N12 run on cubic Ag-Ru compound AgRu₇ (space group Fm-3m, cubic) finished: ΔHf = 0.4 eV per atom
MACE-MPA-0 (machine-learned potential) run on tetragonal silver rubidium lithium telluride AgRbLi₂Te₂ (space group P4mm, tetragonal) finished: ΔHf = -0.8 eV per atom
HSE06 hybrid DFT run on tetragonal K₂TeCl₄Br₂ (space group I4/mmm, tetragonal) finished: ΔHf = -1.2 eV per atom
r2SCAN meta-GGA run on Al6N5Sb (space group R3) finished: ΔHf = -1.0 eV per atom
optPBE-vdW run on trigonal molybdenum ruthenium iridium oxide MoRuIrO₆ (space group P-3m1, trigonal), P-3m1 ordering, 33% unlike pairs (remark: not the ground state; doubtful: it includes the strain energy of another functional's geometry) finished: ΔHf = -1.2 eV per atom
HSE06 hybrid DFT run on orthorhombic Co-Pt-Al compound Co₂PtAl₄ (space group Imm2, orthorhombic) finished: ΔHf = -0.3 eV per atom
PET-OMAD-S (machine-learned potential) run on Ga6Al2N5Sb3 (space group R3m) finished: ΔHf = -0.2 eV per atom
DFT-LDA run on HfSn2S4Se2 (space group Cm) (remark: doubtful: it includes the strain energy of another functional's geometry) finished: ΔHf = -0.9 eV per atom
r2SCAN meta-GGA run on SrMoWS6 (space group C2/m) finished: ΔHf = -1.0 eV per atom
DFT-LDA run on Cu2InSn (space group Pmmn), started as Pmmn (remark: doubtful: it includes the strain energy of another functional's geometry) finished: ΔHf = 0.1 eV per atom
DFT (PBEsol) run on tetragonal Mn-Fe-Pt-Ni compound Mn₂FePtNi₂ (space group P4mm, tetragonal) finished: ΔHf = 0.0 eV per atom
DFT-LDA run on hexagonal zirconium copper silicide ZrCu₂Si (space group P6₃/mmc, hexagonal) (remark: doubtful: it includes the strain energy of another functional's geometry) finished: ΔHf = -0.4 eV per atom